DFT results

crystal & symmetry & system & theory & calculated VBM–CBM gap [eV] \\
\hline
Y$_{3}$SiN & Pm-3m, cubic & - & HSE06 hybrid DFT & 0.00 \\
C22H12N2O2S & P-1 & at 1.5 GPa & AK13 & 1.04 \\
Hf2TiSe6 & C2/m & - & HSE06+D3(BJ) & 0.67 \\
ordered Cu$_{2}$Zn$_{0.5}$Cd$_{0.5}$SnS$_{4}$ & C2, monoclinic & under biaxial strain of +2% in the (001) plane, other dimensions fixed & HSEsol & 1.19 \\
ordered AuTe0.25Se0.25S1.5 & No. 1 & on the lattice of Ag4TeSeS6 & HSE06 hybrid DFT & 1.77 \\
Cs$_{2}$GeCl$_{3}$Br & I4mm, tetragonal & using the Cs$_{2}$SnCl$_{3}$Br cell parameters & DFT (PBEsol) & 1.74 \\
Ge2TiSiO8 & Pmmm & - & DD-r²SCANH & 3.61 \\
SnTiPtSe$_{6}$ & P-31m, trigonal & - & r²SCAN+D3(BJ) & 0.00 \\